With rev-vdW-DF2, we obtain for AlI3* → AlI2* + I* on Al/Sc-terminated Al3Sc(111) with 4.3 preadsorbed N(CH3)2 per nm² (1.16 nm² surface supercell) (remark: the layer rearranges into a higher form than its reference, and a lower one may exist) a d_TS(Al-I), breaking bond of 4.28 Å, a transition-state imaginary-mode wavenumber with immobile slab atoms, sign dropped of 16 cm⁻¹, a net Bader charge of the adsorbate at the transition state of -0.92 e and a change in forward activation energy on including zero-point energy of -0.02 eV. Calculations on the cleavage of one Al–I bond of Al(acac)I2* to yield Al(acac)I* and I* on the Al/Ir-terminated (110) surface of IrAl (acac: acetylacetonate) with rev-vdW-DF2 yield a d_TS(Al-I), breaking bond of 3.13 Å, a transition-state imaginary-mode wavenumber with immobile slab atoms, sign dropped of 35 cm⁻¹, a net Bader charge of the adsorbate at the transition state of -0.70 e and a change in forward activation energy on including zero-point energy of -0.01 eV. Calculations on the reaction Al(CH2CHCH2)I2* → Al(CH2CHCH2)I* + I* on Al-terminated NiAl(100) with rev-vdW-DF2 yield a d_TS(Al-I), breaking bond of 4.38 Å, a transition-state imaginary-mode wavenumber with immobile slab atoms, sign dropped of 13 cm⁻¹, a net Bader charge of the adsorbate at the transition state of -2.59 e and a change in forward activation energy on including zero-point energy of -0.01 eV.